Calculated properties

compound & space group & system & method & remark & shortest bond length from Ag to its first coordination sphere [Å] & distance from silver to the furthest atom in its first coordination sphere [Å] \\
\hline
AgCNS & C2/c & - & r2SCAN & - & 2.122 & 2.122 \\
Ba₂MgAgAl₄ & C2/m & +1.6% axial strain in the [010] direction & r2SCAN & doubtful: the k-mesh, or the interpolation on it, may be too coarse & 2.655 & 2.691 \\
Ag₂ZnSiO₄ & Pc & - & r2SCAN & - & 2.325 & 2.528 \\
C₂H₃AgClN & P2₁/m & - & HSE06+D3 & - & 2.053 & 2.053 \\